Computed values

## BiRhBr6 (#5), 2D slab, 2-layer slab
HISS results
conduction band minimum below the vacuum level: 4.46 eV

## (11-20) KTbS2 surface (#166), 4.0 Å slab
HISS results
conduction band minimum below the vacuum level: 1.87 eV

## (110) RbBaHgBi surface (#216), 11.9 Å slab
HSE06 results
conduction band minimum below the vacuum level: 1.88 eV

## (010) silver indium telluride surface (#33), 9.1 Å slab
LDA results
conduction band minimum below the vacuum level: 4.31 eV

## (110) fergusonite lanthanum niobate surface, 14.6 Å slab
LDA results
conduction band minimum below the vacuum level: 1.60 eV

## Hf3S3Se2Te, sheet
r²SCAN results
conduction band minimum below the vacuum level: 4.86 eV

## (001) Na5GaGe2 surface (#11), 8.1 Å slab
r2SCAN+SOC results
conduction band minimum below the vacuum level: 2.08 eV

## (100) LiAgMoO4 surface (#82), 5.0 Å slab
r²SCAN results
conduction band minimum below the vacuum level: 3.69 eV

## Hf4TiSSe9 (Cm), sheet, 1 layer
optB88-vdW results
conduction band minimum below the vacuum level: 5.42 eV

## (100) Hg4ZnSe2Te3 surface (#44), 4.4 Å slab
PBEsol+D3 results
conduction band minimum below the vacuum level: 3.70 eV

## (100) Ag2SnS2Te surface (#36), 12.3 Å slab
LDA results
conduction band minimum below the vacuum level: 4.38 eV

## Hg2SSe (I-42d), (110) surface, 10.6 Å film
PBEsol+D3(BJ) results
conduction band minimum below the vacuum level: 5.00 eV

## vanadium diselenide (#64), 2D slab, 4-layer slab
r2SCAN+D3(BJ) results
conduction band minimum below the vacuum level: 5.32 eV

## Cd2HgTe3 (Cmc21), (110) surface, 13.8 Å film
PBEsol results
conduction band minimum below the vacuum level: 4.17 eV

## KHSe3 (P-1), (001) surface, 12.6 Å film
r²SCAN results
conduction band minimum below the vacuum level: 3.76 eV

## (100) BaCaTe4 surface (#125), 3.4 Å slab
N12 results
conduction band minimum below the vacuum level: 3.40 eV

## (010) La3NPSb surface (#11), 12.9 Å slab
r²SCAN results
conduction band minimum below the vacuum level: 2.48 eV

## (100) Zn2SnSiAs4 surface (#121), 5.7 Å slab
r²SCAN results
conduction band minimum below the vacuum level: 4.92 eV

## (11-20) AgBr3 surface (#166), 8.4 Å slab
SCAN results
conduction band minimum below the vacuum level: 5.44 eV

## (010) Sr3Cd2P4 surface (#12), 8.6 Å slab
r²SCAN results
conduction band minimum below the vacuum level: 2.74 eV

## (010) Sr2Sc2O5 surface (#12), 8.2 Å slab
HISS results
conduction band minimum below the vacuum level: 1.02 eV

## GaS2 (#2), 2D slab, 1L
rVV10 results
conduction band minimum below the vacuum level: 4.05 eV

## (100) Cd4HgS4Se surface (#44), 8.3 Å slab
TM results
conduction band minimum below the vacuum level: 4.36 eV

## (11-20) MgZn2SSe2 surface (#156), 8.0 Å slab
HSEsol results
conduction band minimum below the vacuum level: 3.37 eV